Measurements on Ar (Fm-3m) find a band gap of 14.2 eV (fcc). fcc Ar (#225) was studied in LDA, where its calculated direct band gap equals 8.393 eV.
trigonal Al$_4$SnNi$_7$ (#164) was studied in r²SCAN, where its formation energy per atom equals -0.39 eV atom⁻¹.